Calculated properties

Formula, Symmetry, System, Functional, Remark, Result
TiWAl6, #12, "V_Al[0] (next to 8 Al, 3 Ti and 1 W), simulation box of 24 atoms", SCAN, -, density of states within about 0.4 eV of the Fermi level 0.375 states/eV per atom
Hf2TiN3, #71, "Ta_Hf, 25% Ta doping", PBEsol, -, density of states within about 0.4 eV of the Fermi level 0.385 states/eV per atom
SmMn2Si2, #139, "Sb_Si, 1 out of 10", PBEsol, doubtful, density of states within about 0.4 eV of the Fermi level 1.757 states/eV per atom; spin polarisation near the Fermi level 58.02 %
Ga2PSb, P3m1, "neutral Ga-on-P antisite, 36-atom cell", PBE, -, density of states within about 0.4 eV of the Fermi level 0.176 states/eV per atom
Fe7Co, #229, "Ru_Co, 1 out of 4", PBEsol, -, density of states within about 0.4 eV of the Fermi level 0.883 states/eV per atom; spin polarisation near the Fermi level 20.80 %; net spin moment of the cell 69.57 μB; largest spin moment on one atom 2.336 μB
Ti4TaSiGe6, #3, -, LDA, -, density of states within about 0.4 eV of the Fermi level 0.505 states/eV per atom
Sn2Si3C4Ge, #8, "Kr_i[0], simulation box of 30 atoms", r2SCAN+rVV10+SOC, -, density of states within about 0.4 eV of the Fermi level 0.106 states/eV per atom
Cu3Al, #59, "Cu_Al[0], simulation box of 32 atoms", PBEsol, -, density of states within about 0.4 eV of the Fermi level 0.306 states/eV per atom
Au2CuSn3, #167, "In_Au, 25% In doping", r2SCAN+SOC, -, density of states within about 0.4 eV of the Fermi level 0.365 states/eV per atom
TaMo3S6Se2, Pm, "Br substituting for S (site 2 of 6), 1 in 12", PBE, -, density of states within about 0.4 eV of the Fermi level 0.153 states/eV per atom
Si5C, #187, "V_Si[0] (site 1 of 5), simulation box of 36 atoms", LAK, -, density of states within about 0.4 eV of the Fermi level 0.201 states/eV per atom
Hf3ZrTe3S2Se3, #8, -, PBE, doubtful, density of states within about 0.4 eV of the Fermi level 0.153 states/eV per atom
Zr3NbN4, #139, "V_Zr[0] (site 3 of 3), simulation box of 32 atoms", r2SCAN+rVV10, -, density of states within about 0.4 eV of the Fermi level 0.374 states/eV per atom
Zr3CN, #148, -, PBEsol, -, density of states within about 0.4 eV of the Fermi level 0.596 states/eV per atom
TiNbO4, #65, -, PBE, doubtful, density of states within about 0.4 eV of the Fermi level 0.470 states/eV per atom
MnP-type platinum monosilicide, -, "Si_i[0], simulation box of 32 atoms", AM05, -, density of states within about 0.4 eV of the Fermi level 0.323 states/eV per atom
MoSi3C4, #156, -, LAK, "doubtful: the average over energy may be far from the value at the Fermi level itself, and can even change the other way", density of states within about 0.4 eV of the Fermi level 0.265 states/eV per atom
HfNbCN, #160, "Hf_Nb[0], simulation box of 28 atoms", r2SCAN, -, density of states within about 0.4 eV of the Fermi level 0.277 states/eV per atom
GST-124 (GeSb2Te4), #166, -, r2SCAN, -, density of states within about 0.4 eV of the Fermi level 0.428 states/eV per atom
dinickel boride (Ni2B), #140, -, PBEsol, -, density of states within about 0.4 eV of the Fermi level 0.641 states/eV per atom
Ti4AlSi3, I4/mmm, "As substituting for Si (next to 4 Si and 8 Ti), 16.7% As", PBE, -, density of states within about 0.4 eV of the Fermi level 0.642 states/eV per atom
TaNbN2, Amm2, under +3% of biaxial strain in the (11-20) plane, r2SCAN, -, density of states within about 0.4 eV of the Fermi level 0.160 states/eV per atom
ZrV2Si6, C222, -, MS2, -, density of states within about 0.4 eV of the Fermi level 0.333 states/eV per atom
Hf2ZrCN2, Imm2, under -1% of biaxial strain in the (001) plane (on the ordered crystal's own axes), LDA, -, density of states within about 0.4 eV of the Fermi level 0.242 states/eV per atom